## Ba4TiRuO8 (Cmmm, No. 65), under uniaxial strain of -1.5% in the [010] direction
DFT (LDA) results
density of states within about 0.4 eV of the Fermi energy: 0.265 states/eV per atom
spin polarization P close to the Fermi level: -83.62 %
highest spin magnetic moment among all atomic sites: 1.252 μB

## RuPd3Ir2Si3 (Amm2, No. 38)
PET-OMat-S (machine-learned potential) results
heat of formation: -0.52 eV/atom

## Zr8C4S (P-4m2, No. 115)
SCAN results
density of states within about 0.4 eV of the Fermi energy: 0.449 states/eV per atom

## K2CdSiS4 (I-42m, No. 121)
hybrid DFT (HSE06) results
calculated minimum direct energy gap: 3.237 eV

## Rh2CoPtAl4 (R-3m, No. 166), -2% biaxial strain parallel to (0001)
DFT (r2SCAN) results
density of states within about 0.2 eV of the Fermi energy: 0.216 states/eV per atom
spin polarization P close to the Fermi level: 37.62 %
highest spin magnetic moment among all atomic sites: 1.283 μB

## Ti3Fe4Ga (P4/mmm, No. 123), ε_biax = +4.5% in the (001) plane, all other strains zero
DFT (PBEsol) results
reflectance at 589 nm: 59.73 %
n(589 nm): 4.640
k (589 nm): 3.779
n(193 nm): 1.222
k (193 nm): 2.292

## InGaMgS4 (R3m)
DFT (PBEsol) results
remark: doubtful
static εr: 15.4

## Sc4GeTe3 (Pm-3m, No. 221)
hybrid DFT (HSE06) results
density of states within about 0.2 eV of the Fermi energy: 0.293 states/eV per atom